Calculated properties

Crystal & Case & Theory & Remark & E$_{TS}$ − E$_{IS}$ without zero-point energy [eV] \\
\hline
P migration toward the interior of iridium at its stepped (211) surface & 1.4 × 10¹⁴ P atoms/cm², migration from the most favorable site no deeper than 2.15 Å to the most favorable one 2.15–4.3 Å deep & RPBE on rescaled rev-vdW-DF2 geometries & not checked against measurements; a host atom moved far off its site; metastable, as a structure with a displaced host atom lies lower; the saddle leads to a state with a displaced host atom; not the effective barrier, as the route passes a lower minimum that would trap the atom & 2.79 \\